DFT results

## an antiparallel bilayer of H-WTe2 on ZrS2 midway between AbC AcA and AbC BaB stacking, sites lettered from the bottom, anions in capitals, strained to a common lattice
r²SCAN+rVV10 results
remark: not checked against measurements; rough, as the gap is nearly or fully closed
energy relative to AbC AcA stacking: 28.16 meV per unit cell
vdW gap d_vdW (atomic plane to atomic plane): 3.392 Å
electrostatic potential difference (vacuum above minus vacuum below): 449.4 mV